Computed values

crystal  symmetry  case  observed  theory  result
GaInTe<sub>2</sub>  P3m1  +2.4% biaxial strain in the (0001) plane  -  r²SCAN+D3(BJ)  (0001) out-of-plane strain -1.712 %
Hf2PdSb3  P-4m2  -  -  PET-OMat-S (machine-learned potential)  volume 22.3 A^3/atom
In<sub>3</sub>PtLa  Fmm2  -  -  HSE06  electronic density of states near the Fermi level (within about 0.4 eV) 0.400 states/eV per atom
InScS<sub>3</sub>  P2<sub>1</sub>/m  +0.75% uniaxial strain along [010]  -  PET-OMat-S+D3(BJ) (machine-learned potential)  E<sub>strained</sub> − E<sub>unstrained</sub> 0.347 meV per atom; longitudinal stress in uniaxial tension (+) or compression (−) 0.611 GPa
W<sub>2</sub>N  Pmmn  -  -  r²SCAN  volume 12.1 A^3/atom
Li2TlBiBr6  R-3  -  -  r²SCAN  hole effective mass m<sub>h</sub>* harmonically averaged over directions 0.742 mₑ
Rh2CuGe  P4/mmm  -  -  PBEsol  lowest Γ-point phonon frequency excluding acoustic modes (imaginary reported as negative) 80.20 cm^-1
WP  P6<sub>3</sub>/mmc  started as NiAs type  -  rSCAN  electronic density of states near the Fermi level (within about 0.2 eV) 0.361 states/eV per atom; mean carrier speed at the Fermi energy 7.089 10⁵ m/s
Ge<sub>6</sub>SiC  R3m  +1% uniaxial strain along [0001]  -  LDA  volume 19.0 A^3/atom
Al<sub>2</sub>In<sub>2</sub>PAs<sub>3</sub>  P-4m2  +1% biaxial strain in the (110) plane  -  HSE06  (110) out-of-plane strain -1.012 %
Mg<sub>4</sub>GeSe<sub>5</sub>  I4/m  +1% biaxial strain in the (001) plane  -  HSE06  calculated direct band gap 1.753 eV
Mg<sub>4</sub>BeSSe<sub>4</sub>  R3m  -  -  PET-OMat-S (machine-learned potential)  lowest Γ-point phonon frequency excluding acoustic modes (imaginary reported as negative) 33.85 cm^-1
Pt<sub>2</sub>IrCo<sub>2</sub>Gd  Imma  -  -  r²SCAN  magnetization M 1.98 μB per atom
AlBSb<sub>2</sub>  P-4m2  -  -  PET-OMat-S (machine-learned potential)  volume 24.0 A^3/atom
W<sub>2</sub>ZrHfGe<sub>2</sub>  I4mm  -  -  r²SCAN+SOC  electronic density of states near the Fermi level (within about 0.2 eV) 0.343 states/eV per atom
Al<sub>4</sub>NAs<sub>3</sub>  Amm2  -  -  PET-OMAD-S (machine-learned potential)  volume 19.2 A^3/atom
BiNb<sub>6</sub>Sb  Pm-3  -  -  r²SCAN  electronic density of states near the Fermi level (within about 0.4 eV) 0.611 states/eV per atom; shear modulus (VRH average) 80.16 GPa; aggregate Young's modulus Y (VRH) 208.6 GPa; largest normal-mode wavenumber at the simulation cell's Brillouin-zone center 236.1 cm^-1; ΔE<sub>mix</sub> vs. Pm-3n Nb<sub>3</sub>Sb and Pm-3n Nb<sub>3</sub>Bi 2.750 meV per atom; Poisson's ratio (Voigt–Reuss–Hill average) 0.301
NiEuGe<sub>3</sub>  I4mm  -  -  PBEsol+U  volume 18.3 A^3/atom
HfTi2AlB  P4/mmm  -  -  RPA@r²SCAN  enthalpy of formation -0.36 eV/atom
Li2ZnSnTe4  I-42m  -  -  PBEsol  elastic Debye temperature θ<sub>D</sub> 160.8 K
Al<sub>2</sub>Sr<sub>3</sub>O<sub>6</sub>  I4/mmm  +1.6% biaxial strain in the (001) plane, other dimensions held  unstrained Al2Sr3O6 (Pa-3): band gap 6.3 eV  HSE06  calculated direct band gap 3.971 eV
NiAs-type PdTe  -  +2.4% uniaxial strain along [1-100], other dimensions held  -  HSE06  electronic density of states near the Fermi level (within about 0.2 eV) 0.395 states/eV per atom; E<sub>strained</sub> − E<sub>unstrained</sub> 4.788 meV per atom; longitudinal stress in uniaxial tension (+) or compression (−) 2.951 GPa
CdCu<sub>2</sub>SiSeTe<sub>3</sub>  Cm  -2% uniaxial strain along [100]  -  HSE06  volume 26.6 A^3/atom
Bi2Sb2SSeTe4  Cm  -  -  rVV10  lowest Γ-point phonon frequency excluding acoustic modes (imaginary reported as negative) 32.73 cm^-1